Calculated properties

LiNi₁₂In₂₈ (Pm3̄m) / r2SCAN meta-GGA / shear modulus 46 GPa / Young's modulus 117 GPa
dibarium silicide (Ba₂Si) (Pnma) / DFT (PBEsol) / shear modulus 13 GPa / Young's modulus 33 GPa
Li₇Ta₁₁N₁₆ (P2/m) / r2SCAN meta-GGA / shear modulus 176 GPa / Young's modulus 419 GPa
PbPtTe (P2₁3) / DFT (PBEsol) / shear modulus 40 GPa / Young's modulus 105 GPa
LaAg₈Te₆ (R3̄) / r2SCAN+rVV10 / shear modulus 13 GPa / Young's modulus 34 GPa
Zr₅ZnSb₂ (Cmcm) / r2SCAN+rVV10 / shear modulus 54 GPa / Young's modulus 141 GPa
Mg4Pd7Bi (P4/nmm) / DFT (PBEsol) / shear modulus 31 GPa / Young's modulus 81 GPa
LiY4AlSi2 (I4/mcm) / DFT (PBEsol) / shear modulus 34 GPa / Young's modulus 87 GPa
VNi₄Pt₆Au₃ (P4/mmm) / r2SCAN meta-GGA / shear modulus 55 GPa / Young's modulus 153 GPa
Sr2AgSF3 (P4/nmm) / r2SCAN meta-GGA / shear modulus 33 GPa / Young's modulus 86 GPa
ScTi₉N₉ (P1̄) / r2SCAN meta-GGA / shear modulus 171 GPa / Young's modulus 420 GPa
CuHg₂GaS₄ (I4̄2m) / r2SCAN meta-GGA / shear modulus 22 GPa / Young's modulus 60 GPa
Rh₂Ge₃O₉ (C2/c) / r2SCAN meta-GGA / shear modulus 124 GPa / Young's modulus 315 GPa
CsC6O3NH4 (P21/c) / r2SCAN meta-GGA / shear modulus 4 GPa / Young's modulus 12 GPa
Be2SiS4 (I-4) / r2SCAN+rVV10 / shear modulus 53 GPa / Young's modulus 128 GPa
Sr₆NbO₈ (Fm3̄m) / r2SCAN meta-GGA / shear modulus 57 GPa / Young's modulus 142 GPa
PdAuIn₂ (Fm3̄m) / r2SCAN meta-GGA / shear modulus 14 GPa / Young's modulus 41 GPa
cristobalite-like germanium diselenide (I4̄2d) / r2SCAN+rVV10 / shear modulus 14 GPa / Young's modulus 35 GPa; vs measured: GeSe2 (amorphous): shear modulus 11 GPa, Young's modulus 27.5 GPa
Ta₃W₁₂MoN₂₄ (P3̄1m) / DFT (PBEsol) / shear modulus 193 GPa / Young's modulus 468 GPa
Th₂CdZnAs₂N₂ (Pccm) / r2SCAN+rVV10 / shear modulus 47 GPa / Young's modulus 119 GPa
TiTa₂Au (P4/nmm) / r2SCAN meta-GGA / shear modulus 53 GPa / Young's modulus 145 GPa
CsSc₄As₂Te₃ (P6̄m2) / r2SCAN meta-GGA / shear modulus 34 GPa / Young's modulus 85 GPa
InAl₃N₄ (Pmn2₁) / r2SCAN meta-GGA / shear modulus 109 GPa / Young's modulus 275 GPa
NaCu₃Ti₂Ta₂O₁₂ (Pn3̄) / r2SCAN meta-GGA / shear modulus 109 GPa / Young's modulus 283 GPa
CaCo₃As₈O₁₆ (P2/m) / r2SCAN meta-GGA / shear modulus 24 GPa / Young's modulus 63 GPa
Li₂C₅O₅·2H₂O (C2/c) / r2SCAN+rVV10 / shear modulus 10 GPa / Young's modulus 28 GPa
HgZrO3 (R-3c) / r2SCAN meta-GGA / shear modulus 70 GPa / Young's modulus 185 GPa
MgTa₂B₆ (R3̄m) / r2SCAN meta-GGA / shear modulus 249 GPa / Young's modulus 570 GPa
rock-salt niobium(IV) carbide (Fm3̄m) / r2SCAN meta-GGA / shear modulus 215 GPa / Young's modulus 524 GPa; vs measured: shear modulus 182 GPa, Young's modulus 580 GPa
Y₂Ru₃Ir (R3̄m) / r2SCAN meta-GGA / shear modulus 48 GPa / Young's modulus 133 GPa
YTiO₂N (P2₁2₁2₁) / r2SCAN meta-GGA / shear modulus 111 GPa / Young's modulus 280 GPa
CdAl4As2Se4 (C222) / r2SCAN+rVV10 / shear modulus 26 GPa / Young's modulus 67 GPa